tetragonal NbVF6 [No. 139] (+1% [110] uniaxial strain) was studied in CHGNet 0.3.0 (machine-learned potential) (remark: doubtful), where its cell volume per atom equals 17.2 Å3/atom. tetragonal CaRuCuSi2 [No. 119] was studied in r2SCAN, where its formation energy equals -0.55 eV/atom.